First-principles data

With DFT (r2SCAN), we obtain for a Zn atom (with a share of the trapped electrons; neighbours O at 1.95, 1.99 and 2.11 Å; nearest metal Zn at 2.52 Å; 2.46 Å from the defect) at an O vacancy holding one H (charge -1; as H on metal; the missing O was bonded to 1 Ga and 3 Zn; nearest metals Zn at 2.0 Å, Ga at 2.2 Å, Zn at 2.5 Å, Zn at 2.5 Å and Zn at 2.7 Å) in InGaZnO4 (amorphous, low density, 5.53 g/cm³) (remark: not checked against measurements; a learned potential made the glass; it may ionize in a larger cell; metals trap two of the electrons, and in HSE06 such forms are almost never as stable as charge +1; without the cell's charged background, about 0.2 eV higher per unit of positive charge; with the core hole its sign may differ) a Zn 1s binding energy shift without final-state effects, relative to the Zn average in the defect-free film of 0.16 eV and a Zn 1s binding energy shift without final-state effects, relative to the same atom in the absence of the defect of 0.18 eV.